{"formula": "α-La3Al11", "xc": "anisotropic Eliashberg theory in r2SCAN", "anisotropic Eliashberg Tc (r2SCAN, with any spin-orbit correction) [K]": 0.0}
{"formula": "hexagonal LaZn5", "sg": "P6/mmm, no. 191", "xc": "anisotropic Eliashberg theory in r2SCAN", "anisotropic Eliashberg Tc (r2SCAN, with any spin-orbit correction) [K]": 1.5}
{"formula": "Sc2TiN3", "sg": "Immm", "xc": "anisotropic Eliashberg theory in r2SCAN", "anisotropic Eliashberg Tc (r2SCAN, with any spin-orbit correction) [K]": 0.9}
{"formula": "orthorhombic Zr3AlN", "sg": "Cmcm, no. 63", "xc": "anisotropic Eliashberg theory in r2SCAN", "anisotropic Eliashberg Tc (r2SCAN, with any spin-orbit correction) [K]": 0.2}
{"formula": "orthorhombic Sc3SiSe2", "sg": "Immm, no. 71", "case": "spin-orbit: if heavy", "xc": "anisotropic Eliashberg theory in r2SCAN", "anisotropic Eliashberg Tc (r2SCAN, with any spin-orbit correction) [K]": 0.0}
{"formula": "tetragonal TiMo2B2", "sg": "P4/mbm, no. 127", "xc": "anisotropic Eliashberg theory in r2SCAN", "anisotropic Eliashberg Tc (r2SCAN, with any spin-orbit correction) [K]": 0.0}
{"formula": "tetragonal CaRu2As2", "sg": "I4/mmm, no. 139", "xc": "anisotropic Eliashberg theory in r2SCAN", "anisotropic Eliashberg Tc (r2SCAN, with any spin-orbit correction) [K]": 0.0}
{"formula": "hexagonal TbPdCu4", "sg": "P-6m2, no. 187", "case": "spin-orbit: if heavy", "xc": "anisotropic Eliashberg theory in r2SCAN", "anisotropic Eliashberg Tc (r2SCAN, with any spin-orbit correction) [K]": 0.0}